When an O vacancy with added 2 F near the interface of amorphous HfO2 on amorphous In2O3 (2.4 Å into the amorphous In2O3 from interface 1) is calculated with HISS (remark: one site in one model; shallow levels aren't counted), the stable charge state q for any EF in the a-In2O3 gap is 0.00 e. When bond cleavage in N2* to give 2 N* at the tetragonal WSi2(112) surface terminated by Si atoms is calculated with r²SCAN+rVV10//rev-vdW-DF2 (remark: not checked against measurements), the ΔEr (each adsorbed species calculated separately) is -1.94 eV. We ran RPBE//r²SCAN+rVV10 on the reaction C4H10O3P* → C4H9* + HO3P* at a full inhibitor layer of butylphosphonic acid (bound by BuPO3H2 → PC4H10O3* + ½ H2; 5.9 per nm²) on bare Mo(110) (1.54 nm² cell) (remark: r2SCAN+rVV10 missed its lab check on layers' densities and losses; a lower path may exist; a structure isn't fully relaxed; other bonds change too) and found that its activation barrier is 5.75 eV. When hexagonal ZnO (P63mc) with Sn substituting for 2.78% of the Zn atoms (1.2×10²¹ cm⁻³) (periodically repeated neutral dopants, lattice constants fixed at the undoped r2SCAN values, no SOC) is calculated with r2SCAN (remark: not checked against measurements), the calculated mean height above the valence band edge of the impurity band in the forbidden gap is 1.52 eV, the calculated E_min − E_VBM for the impurity band in the gap is 0.81 eV, the calculated upper edge of the dopant-induced band in the gap with respect to the valence-band maximum is 1.67 eV, the fractional occupation of the impurity band in the band gap is 100 %, the Sn-projected weight of the in-gap impurity band is 21 % and the total projected weight of the in-gap impurity states on Sn's neighbors is 41 %. We ran HSE06 on r²SCAN geometries on an O atom (of a hydroxyl; neighbours Ga at 1.91 Å (which has 4 O), Ga at 1.95 Å (4 O); H at 0.993 Å; 0.99 Å from the defect) at interstitial H (charge +1; as a hydroxyl; nearest metals Ga at 2.4 Å, Ga at 2.5 Å, Ga at 2.5 Å, Ga at 2.7 Å and In at 3.2 Å) in a-InGaZnO (In:Ga:Zn = 1:3:2) (remark: such values missed their lab check; a learned potential made the glass) and found that its ¹⁷O quadrupole coupling C_Q (eQV_zz/h) is 6.69 MHz and its EFG asymmetry parameter η is 0.34. When a-InGaZnO4 (cooled at 270 K/ps) with interstitial H (S6 (168-atom structural model)) is calculated with r2SCAN (remark: a learned potential made the glass; not checked against measurements), the ⟨E⟩ over all O sites minus E of the most stable configuration found, charge state +1 is 0.87 eV and the standard deviation of the energy distribution over all O sites, +1 charge state is 0.33 eV. We ran HSE06 on r²SCAN geometries on an O atom (bonded to 1 In and 2 Ga at 1.81 to 2.10 Å) in a-InGaZnO (In:Ga:Zn = 1:4:1) (undefected host, quenched structure no. 1) (remark: such values missed their lab check; a learned potential made the glass) and found that its ¹⁷O quadrupole coupling C_Q (eQV_zz/h) is 5.84 MHz. We ran a collision-limit estimate on PBE0-D3(BJ) on the gas-phase reaction Si(SiMe3)4 → Si(SiMe3)3 + SiMe3 (remark: not checked against measurements) and found that its log₁₀ of the upper-bound high-pressure-limit rate coefficient in s⁻¹ at 200 °C is -13.4, its log₁₀ of the upper-bound high-pressure-limit rate coefficient in s⁻¹ at 300 °C is -7.3 and its log₁₀ of the upper-bound high-pressure-limit rate coefficient in s⁻¹ at 400 °C is -3.0. When the gas-phase reaction AlH2(Me-amd) → AlH + HMe-amd (HMe-amd: N,N'-dimethylacetamidine, Me-amd: N,N'-dimethylacetamidinate) is calculated with optB88-vdW//PBE0-D3(BJ) (remark: the same calculation in ωB97M-V missed its lab check on main-group barriers; the saddle lies below the separated products; a bond opens before this saddle, over an unknown barrier), the enthalpy barrier at 298 K for one step is 237.8 kJ mol⁻¹. When the etch step (*Si)GeBr3 → *SiBr + GeBr2(g) (GeBr2 leaving) on (111) surface of silicon with one H atop every top-layer Si atom (1.15 nm² slab cell) is calculated with transition-state theory on HSE06-D3(BJ)//r²SCAN+rVV10 with a ωB97M-V cluster correction (remark: r2SCAN+rVV10 missed its lab check on barriers), the log10 k for crossing the barrier at 25 °C (k in s⁻¹) is -7.1, the log10 k for crossing the barrier at 250 °C (k in s⁻¹) is 1.5 and the log10 k for crossing the barrier at 600 °C (k in s⁻¹) is 6.0. We ran transition-state theory on r²SCAN+rVV10 on the reaction Hf(OtBu)4 → Hf(OtBu)3* + OtBu* (Hf(OtBu)4 = tetrakis(tert-butoxo)hafnium) on amorphous HfO2 with 6.7 OH/nm² (2.39 nm² slab cell, gas phase at 10 Pa) (remark: this method missed its lab check on sticking probabilities; a higher saddle may lie on the way; an approximate top, which may be no true saddle; one patch of a glass that a learned potential made; with estimated vibrations) and found that its base-10 logarithm of the Arrhenius A factor for reaction from the adsorbed precursor state in s⁻¹ at 250 °C is 12.7 and its common logarithm of the forward reaction rate coefficient (per second, from the adsorbed state) at 250 °C is 3.3. When Nb on the Si site (NbSi) in beta-silicon nitride (P63/m, No. 176) (spin state with total moment 1 μB for defect charge -2 and 0 μB for defect charge -3) is calculated with r2SCAN (remark: one charge is never the lowest (negative U); one charge would lose its carrier to a band; such values missed their lab check), the reorganization energy in charge state -2, from the optimized geometry of charge state -3 is 1.84 eV and the reorganization energy in charge state -3, from the optimized geometry of charge state -2 is 0.94 eV. We ran r²SCAN+rVV10 on the reaction HfCp(NMe2)3 → C11H22HfN3* + H* (by C-H scission; HfCp(NMe2)3 = (cyclopentadienyl)tris(dimethylamido)hafnium) at a full inhibitor layer of 2,2,6,6-tetramethyl-3,5-heptanedione (enol) (bound by Hthd → C11H19O2* + ½ H2; 1.3 per nm²), less one molecule per cell, on bare W(110) slab (in-plane cell area 1.48 nm²) and found that its d(C–H) of the reacting pair at the TS is 1.48 Å, its d(H–W) of the reacting pair at the TS is 1.82 Å and its d(C–W) of the reacting pair at the TS is 2.43 Å. When the aqueous oxidation of the Si-Si bond of SiH-Si at a corner of a ten-atom cage cut from silicon and capped with H, as on a (111) face (a cluster model of silicon) by peracetic acid (extra explicit H2O: 3, etchant: 1 mol/L, mechanism: one-step oxidation) is calculated with PBE0-D3(BJ)/SMD//B3LYP-D4 (remark: this method missed its lab check), the free energy of the pre-reaction complex with respect to the isolated reactants at 25 °C is 19.7 kJ mol⁻¹, the Gibbs energy of the transition state relative to the separated reactants (2 Si-O bonds form, Si-Si breaks, O-O breaks and H transfer, 25 °C) is 106.0 kJ/mol and the ΔG of the product complex vs. separated reactants (25 °C) is -418.3 kJ mol⁻¹. We ran PBEsol on r²SCAN geometries on slip by 1/2[11-1] on (112) in CoAl (Pm-3m) (remark: not checked against measurements) and found that its unstable stacking fault energy γ_usf with relaxation only normal to the slip plane is 1433 mJ/m² and its γ-surface energy at the full slip vector, atoms relaxed only perpendicular to the slip plane is 1486 mJ/m². We ran ωB97M-V without VV10//ωB97X-D3(BJ) on gaseous MoCl3I (name: trichloroiodomolybdenum) (remark: not checked against measurements) and found that its orientationally averaged static electronic polarizability is 18.6 Å^3. When bis(cyclopentadienyl)nickel adsorbed on bare Ru(0001) slab (in-plane cell area 1.01 nm²) is calculated with transition-state theory on rev-vdW-DF2//r²SCAN+rVV10 (remark: this method missed its lab check on desorption; crowded by its periodic images; the adsorbed molecule has a nearly broken bond), the molecular desorption activation energy from the local Arrhenius slope at 250 °C is 3.93 eV, the log10[k_des,mol (s⁻¹)] at 150 °C is -28.2, the log10[k_des,mol (s⁻¹)] at 250 °C is -19.2, the log10[k_des,mol (s⁻¹)] at 350 °C is -13.2 and the log10[k_des,mol (s⁻¹)] at 450 °C is -8.8. We ran B2GP-PLYP-D3(BJ)//ωB97X-D3(BJ) on the gas-phase electron-impact dissociative ionization e + FeO(OH) → Fe(OH)⁺ + O + 2e (remark: not checked against measurements; a ground state's spin is unsure) and found that its 0 K thermochemical threshold energy is 12.05 eV. When the reaction O-H* + MoOF4 → O-MoF4(OH)* on TiN(111), with a full layer of O in the places of the next N, and H on one O in three (0.93 nm² cell) is calculated with RPBE//r²SCAN+rVV10 (remark: not checked against measurements), the energy of the adsorbed products relative to the separated reactants is 0.12 eV. When the gas-phase oxidative addition Ni(PF3)3 + Si2H6 → Ni(SiH3)2(PF3)3 is calculated with r²SCAN-D4//ωB97X-D3(BJ) (remark: the same calculation in ωB97M-V missed its lab check on transition metals' reaction enthalpies), the 298 K reaction enthalpy is -100.6 kJ mol⁻¹. We ran HISS on a Si vacancy near the interface of Si3N4 on Si(001) (3.8 Å into the Si from interface 1) (remark: one site in one model; shallow levels aren't counted; the defect moves or rebonds away from this site; includes a wider rearrangement of the stack; the carrier is trapped on other atoms nearby) and found that its stable charge state q for EF = EV (Si) is 2 e and its q at EF = E_CBM of Si is -2 e. When the transition state of the gas-phase reaction HN(CH3)2 + cyclo[CH2SiH2CH2SiH2] → CH3N(CH3)SiH2CH2SiH2CH3 (singlet path; second reactant: a molecular model of a carbosilane ring of two Si; surface modeled: a low-k organosilicate) is calculated with ωB97X-D3(BJ), the r(H–N) for the bond being broken is 1.07 Å, the Mayer bond order (MBO) of the H–N bond being broken is 0.74, the r(Si–C) for the bond being broken is 2.57 Å, the Mayer bond order (MBO) of the Si–C bond being broken is 0.40, the H-C distance (forming bond) is 1.88 Å and the Mayer bond order of the forming H-C bond is 0.29. When the reaction Ru(tmm)(CO)3 → Ru(tmm)(CO)2* + CO* (Ru(tmm)(CO)3 = tricarbonyl(trimethylenemethane)ruthenium) at a full inhibitor layer of acetic acid (bound by AcOH → C2H3O2* + ½ H2; 6.8 per nm²) on bare Co(0001) slab (1.47 nm² slab cell, gas phase at 10 Pa) is calculated with transition-state theory on r²SCAN+rVV10 (remark: not checked against measurements; a structure isn't fully relaxed; a surface atom is drawn up, over an unknown barrier; from a constrained structure, not a true saddle; the inhibitors move aside, over an unknown barrier; with estimated vibrations), the base-10 logarithm of the Arrhenius A factor for reaction from the adsorbed precursor state in s⁻¹ at 250 °C is 12.5 and the common logarithm of the forward reaction rate coefficient (per second, from the adsorbed state) at 250 °C is -17.5. We ran RPBE on r²SCAN+rVV10 geometries on a T-phase (P4mm) KNbO3 (001) layer between two grounded Al (001) contacts (17 cation planes thick, ending in NbO2, fcc Al strained to fit the film, abrupt single-domain model) (remark: not checked against measurements; sensitive to the k-mesh; carriers spilled into the film in r2SCAN+rVV10, so barriers and fields reflect a pinned band edge, not the interface) and found that its through-thickness electric field in the film (positive along P, negative against it) is 0.1 MV/cm. We ran r²SCAN-D4/SMD//B3LYP-D4 with no outer waters on the aqueous half-reaction [VO(OH)(H2O)4]⁺ + H⁺ + e⁻ ⇌ [V(OH)2(H2O)4]⁺ (remark: the same calculation in ωB97M-V/SMD missed its lab check; the method's mean absolute error on like measurements is 0.26 V) and found that its E⁰ vs. standard hydrogen electrode is 0.08 V. When a C atom (in C5HF6O2, which has no bond to the surface; bonded to O and 2 C; one of 2 alike) of reacted hexafluoroacetylacetone (enol) (split into C5HF6O2 (with no bond to the surface) and H (on N)) on AlN(0001) with its top Al layer fully capped by NH2 and NH3 in a 3:1 ratio (adsorbed at an areal density of 1.00/nm²) is calculated with r²SCAN on r²SCAN+rVV10 geometries (remark: the slab has an unscreened polarization field; other products may be lower), the ground-state QTAIM charge of C is 0.94 e, the C Bader charge (core-hole state, incl. hole charge) is -0.18 e and the change in adsorbate Bader electron population from the ground state to the core-hole state (overestimates electron transfer) is 0.09. When the reaction Si-N + HF → Si-F + H-N of one molecule with one Si-N bond in amorphous SiOCN with 11% H (modelled as Si40O40N18C10H14) (at one 1.72 Å bond picked as typical, with the attacked Si bonded to 2 O and 2 N, and the leaving N to 3 Si at angles of 118° and 118° to the bond) is calculated with PBE0-D3(BJ) on r²SCAN+rVV10 geometries (remark: the glass is a bond-switching model; the highest of 2 saddles; the attacked bond doesn't fully break), the calculated E_LUMO − E_HOMO at Γ for the TS cell is 6.21 eV. When LaPdTl (P-62m, No. 189) (geometry optimized at the r²SCAN level) is calculated with LAK, the average carrier speed at the Fermi level is 4.33 ×10⁵ m/s. When a Si-on-C antisite defect complexed with a H interstitial (Si_C–H_i) in 4H-silicon carbide (P63mc, No. 186) (4H polytype, charge 0, spin 1/2, on the hexagonal site of C, about Cs symmetry, nucleus: Si with 1 H at 1.66 Å and 4 Si at 2.15 to 2.19 Å, part of the defect, 1.66 Å from the atom with the most spin) is calculated with HSE06 (remark: this charge is never the stable one; the isotropic part lacks core polarization), the ²⁹Si Fermi contact term is -31.7 MHz and the b(²⁹Si) (A∥ = a + 2b) is -11.0 MHz. When H2 adsorbed on a full inhibitor layer of acetic acid (bound by AcOH + OH* → C2H3O2* + H2O; 0.7 per nm²) on amorphous SiO2 with a methylated surface, used as a model of SiOCH, having 2.8 Si-CH3 and 1.4 OH per square nanometer (in-plane cell area 1.45 nm²) is calculated with optB88-vdW//r²SCAN+rVV10 (remark: r2SCAN+rVV10 missed its lab check on layers' densities and losses; one patch of a glass that a learned potential made; the slab may have a lower form), the molecular adsorption energy (negative if bound) is -0.11 eV. We ran transition-state theory on r²SCAN+rVV10 on the reaction Ru(chd)(CO)3 → Ru(chd)(CO)2* + CO (Ru(chd)(CO)3 = tricarbonyl(1,3-cyclohexadiene)ruthenium) on amorphous Ta2O5 with 4.7 OH/nm² (1.27 nm² slab cell, gas phase at 10 Pa) (remark: this method missed its lab check on sticking probabilities; a lower path may exist; one patch of a glass that a learned potential made; the slab has a lower form) and found that its Arrhenius activation energy at 250 °C, relative to the adsorbed state is 1.59 eV, its base-10 logarithm of the Arrhenius A factor for reaction from the adsorbed precursor state in s⁻¹ at 250 °C is 13.0, its common logarithm of the forward reaction rate coefficient (per second, from the adsorbed state) at 250 °C is -2.3, its log10 of the backward rate constant (s⁻¹) at 250 °C is 9.7 and its log10 of the reactive sticking coefficient at 250 °C is -11.0. When the wurtzite polymorph of Zn0.67Mg0.33O missing 6.25% of its lattice oxygen with the resulting vacancies uncompensated (fully relaxed Zn32Mg16O45 supercell, one special quasi-random structure) is calculated with PBEsol (remark: not checked against measurements), the open-circuit longitudinal sound velocity along the c axis is 6.25 km/s.